When a surface Hf atom (bonded to 6 O, and to Br of the adsorbate; 1.8 Å below the adsorbate-free surface's top heavy atom) beside the adsorbed product of the step O-H* + O-HfBr3* → (O)2HfBr2* + HBr (earlier: HfBr4 binds at O-H and loses Br as HBr) on hydroxylated monoclinic HfO2(-111), with 2.3 terminal OH and 2.3 bridging OH per nm² (coverage 0.76 per nm²) is calculated with PBEsol ΔSCF on r2SCAN+rVV10 geometries (remark: its lab check passed, but had no case like this; the product may have lower forms; less sure for a transition metal in a compound), the Hf 4f7/2 core-level shift with respect to the substrate line is 0.06 eV.